Simulation summary

When interstitial molecular N2 in amorphous indium zinc oxide (In:Zn = 1:3) (at a site beside a void where it rests at charge 0 as an N2 molecule, with N bonded to no metal, and N bonded to no metal, Fermi level at the conduction band minimum, against N2 gas) is calculated with HSE06 (relaxed in HSE06) (remark: a learned potential made the glass; not checked against measurements; without dispersion; one site in one model), the defect formation energy, q = 0 is 1.72 eV.
When the reaction O-[C3H9Si]* + Hf(MeCp)2Me(OMe) → O-Hf(MeCp)2(OMe)* + [C3H9Si]Me (Hf(MeCp)2Me(OMe) = methoxo(methyl)bis(methylcyclopentadienyl)hafnium) at a full inhibitor layer of (dimethylamino)trimethylsilane (bound by SiMe3(NMe2) + H* → SiC3H9* + C2H7N; 2.8 per nm²), less one molecule per cell, on amorphous SiO2 surface bearing 4.1 OH groups per nm² (1.45 nm² cell, gas at 10 Pa) is calculated with transition-state theory on HSE06-D3(BJ)//r²SCAN+rVV10 (remark: not checked against measurements; an unconfirmed saddle; one patch of a glass that a learned potential made; the slab has a lower form; with estimated vibrations), the lg(k/s⁻¹) for the reaction starting from the adsorbed state, 250 °C is -12.0.
We ran ωB97X-D3(BJ) on gaseous Te(SMe)2 (name: bis(methanethiolato)tellurium) and found that its tellurium–sulfur distance (centre to ligand) is 2.348 Å and its θ_S-Te-S is 99 degrees.
When an H atom (neighbours Ga at 1.65 Å (which has 3 O), In at 1.96 Å (3 O); nearest O at 2.78 and 2.80 Å) at an O vacancy holding one H (charge -1; as H on metal; the missing O was bonded to 2 In and 1 Ga; nearest metals Ga at 1.9 Å, In at 2.0 Å, In at 3.1 Å, Zn at 3.1 Å and In at 3.8 Å) in low-density amorphous InGaZnO4 (4.75 g/cm³) is calculated with LAK on r²SCAN geometries (remark: such values missed their lab check, which had only other elements; a learned potential made the glass; it may ionize in a larger cell; metals trap two of the electrons, and in HSE06 such forms are almost never as stable as charge +1), the C_Q(²H) is 0.058 MHz and the asymmetry parameter η of the electric field gradient tensor is 0.56.
When AlMe2Cl on the clean, unpassivated Cu2O(111) surface (coverage 0.81 per nm², reacted: split into AlCH3Cl (on Cu and O) and CH3O (with O from the surface, unbound), 1 Al-C bond opened) is calculated with ωB97M-V//r²SCAN+rVV10 (remark: not checked against measurements; counts from the monomer, though the vapour can be largely dimers; the surface is metastable, as it has a lower form; other products may be lower), the energy change on reactive adsorption of the gas-phase molecule (negative if exothermic) is -4.09 eV.
When the reaction Zn(CH3)2(g) → ZnCH3* + CH3* (dissociative adsorption; ZnCH3 goes to the As atom and CH3 to the Ga atom) at two bonded surface atoms (bare Ga and bare As) on clean GaAs (110) facet (1.35 nm² cell) is calculated with transition-state theory on r²SCAN+rVV10 (remark: this method missed its lab check on barriers; a barrierless path may exist; a lower path may exist), the lg(r/s⁻¹) per free surface site, gas → TS, 1 Torr, 700 °C is 4.3.
When an isolated Ni⁰–Zr⁰ atom pair (lowest electronic state found, spin-unrestricted) is calculated with scalar-relativistic r²SCAN, the net number of unpaired electrons at 0.6 Å is 4, the net number of unpaired electrons at 0.7 Å is 2, the net number of unpaired electrons at 0.8 Å is 2, the net number of unpaired electrons at 0.9 Å is 2, the net number of unpaired electrons at 1 Å is 2 and the net number of unpaired electrons at 1.3 Å is 2.
We ran r²SCAN+rVV10 with PBEsol's Born charges and ε∞ on the anatase polymorph of TiO2 with 4 Al and 4 Ta incorporated substitutionally at Ti sites for every 8 formula units (lowest arrangement found, stress-free, space group P2/c, the ideal anatase cell's axes a ≤ b, single domain at 0 K and fixed strain) (remark: this method missed its lab check) and found that its average total (electronic + ionic) dielectric constant is 13.2, its static εr (E ∥ a) is 12.5, its εb(0) is 12.5 and its c-axis static κ is 14.5.
When dysprosium-doped AlN, rocksalt phase, doping level 4.17% of cation sites (stress-free, one quasi-random Al46Dy2N48 cell) is calculated with HSE06 on r²SCAN+rVV10 geometries (remark: the same calculation in r2SCAN+rVV10 missed its lab check), the relative energy with respect to the wurtzite phase is 334.6 meV per formula unit.
We ran DFT (r2SCAN) on a Zn atom (bonded to 4 O; to 5 O without the defect; 3.81 Å from the defect) at an O vacancy holding one H (charge +1; as H on metal; the missing O was bonded to 1 In and 3 Zn; nearest metals Zn at 1.7 Å, In at 2.2 Å, Zn at 2.4 Å, Zn at 2.5 Å and In at 3.3 Å) in a-In-Zn-O (cation ratio In:Zn = 1:1) (remark: such values missed their lab check; a learned potential made the glass) and found that its C_Q(⁶⁷Zn) is 19.6 MHz and its asymmetry parameter η of the electric field gradient tensor is 0.71.
When the reaction SiI2OCH(CH2N(CH3)2)(CH3)* → SiIOCH(CH2N(CH3)2)(CH3)* + I* on Ni-terminated δ-Ni2Si(100) (axes b < a < c) is calculated with harmonic transition-state theory on optB88-vdW//rev-vdW-DF2 (remark: the same calculation in rev-vdW-DF2 missed its lab check on barriers), the log₁₀ of the forward rate constant kf (s⁻¹) at 200 °C is 11.0, the log₁₀ of the forward rate constant kf (s⁻¹) at 300 °C is 11.3, the log₁₀ of the forward rate constant kf (s⁻¹) at 400 °C is 11.4 and the 300 °C reverse rate constant per site at unit coverages, log10(k/s⁻¹) is 7.3.
When an added C atom (bonded to 1 C at 1.42 Å and 3 Si at 1.80 to 1.94 Å; 3.1 Å into the 4H-SiC from the interface at the Si face (0001) of 4H-SiC) at interstitial C (charge -1; spin moment 1 μB; 3.1 Å into the 4H-SiC from the interface at the Si face (0001) of 4H-SiC) in a stack of SiO2 on the polar faces of 4H-SiC is calculated with hybrid DFT (HSE06) (remark: one small model of the interface), the IAO-derived net atomic charge q(C) in the ground state is -0.87 e.
We ran RPBE//rev-vdW-DF2 on the H-transfer step from adsorbed CH3CHNHCH3 to the Ru(10-15) surface, CH3CHNHCH3* → CH3CNHCH3* + H* and found that its forward barrier Ea,fwd, referenced to the adsorbed reactant is 0.59 eV.
We ran r²SCAN+rVV10 on a neutral In atom on Si's site in Si(110) with hydrogen termination (1.25 nm² cell) and found that its mean length of the In atom's bonds to the host (in the top atomic layer) is 2.61 Å, its mean length of the In atom's bonds to the host (in the second atomic layer) is 2.57 Å, its mean length of the In atom's bonds to the host (in the third atomic layer) is 2.54 Å, its mean length of the In atom's bonds to the host (in the fourth atomic layer) is 2.53 Å, its mean length of the In atom's bonds to the host (in the sixth atomic layer) is 2.52 Å and its mean length of the In atom's bonds to the host (in the top atomic layer, without that site's H) is 2.51 Å.
We ran HSE06 on r²SCAN geometries on an O atom (bonded to 1 Ga and 2 Zn; 3.91 Å from the defect) at an O vacancy (charge 0; the missing O was bonded to 1 In, 1 Ga and 2 Zn; nearest metals In at 1.5 Å, Zn at 2.2 Å, Zn at 2.3 Å, Ga at 2.7 Å and Zn at 3.5 Å) in amorphous 1:1:2 indium-gallium-zinc oxide (remark: such values missed their lab check; a learned potential made the glass) and found that its nuclear quadrupole coupling constant C_Q of ¹⁷O is 5.05 MHz.
We ran harmonic transition-state theory on RPBE//rev-vdW-DF2 on the reaction C6H6* → cyclo[CCHCHCHCHCH]* + H* on Si-terminated hexagonal MoSi2(10-11) (remark: the reactant is unbound in this method, so this means little) and found that its log₁₀ of the forward rate constant kf (s⁻¹) at 200 °C is 2.8, its log₁₀ of the forward rate constant kf (s⁻¹) at 300 °C is 4.4 and its log₁₀ of the forward rate constant kf (s⁻¹) at 400 °C is 5.6.